Calculated properties

We ran RPBE on a single Cu atom adsorbed at a close-packed step of Pd(100) (remark: the slab's magnetism may be an artefact) and found that its adatom energy at the step bottom relative to the terrace is -0.248 eV.